First-principles data

## NiAs-type titanium monosulfide
LDA results
computed E_g: 0.00 eV

## full-Heusler BiAuSr₂
QSGW results
computed E_g: 0.93 eV

## Y6BiSe4 (Cmcm)
r²SCAN results
computed E_g: 0.00 eV

## KSnCl3 (Pm-3m)
HSE06 results
computed E_g: 1.08 eV

## GaIn₃O₆ (Ia-3)
GW (G₀W₀@HSE06) results
computed E_g: 3.55 eV

## manganese tetraboride (Im-3m)
r²SCAN results
computed E_g: 0.00 eV

## boron suboxide (R-3m)
HSE06 results
computed E_g: 2.81 eV

## CaAlSiN3 (Cc)
HSE06 results
computed E_g: 4.73 eV
lab value: CaAlSiN3 (orthorhombic, Cmc21): band gap 4.91 eV

## Cu₂RbI₃ (Cmcm)
HSE06 results
computed E_g: 3.59 eV

## PdLiH₃ (Pm-3m)
HSE06 results
computed E_g: 0.00 eV

## Zn₂Ge₂As₃P (C2)
r²SCAN results
computed E_g: 0.91 eV

## Ta₃AlO₉ (P-6c2)
GW (G₀W₀@HSE06) results
computed E_g: 7.17 eV

## FeMgCsF₆ (Imma)
r²SCAN+U results
computed E_g: 3.80 eV

## Mo₂TeS₃ (P3m1)
HSE06 results
computed E_g: 0.57 eV

## O3-sodium chromite (R-3m)
r²SCAN+U results
computed E_g: 3.35 eV

## aluminum phosphate (P2₁)
HSE06 results
computed E_g: 7.43 eV
lab value: AlPO4 (phase not stated): optical gap 8.1 eV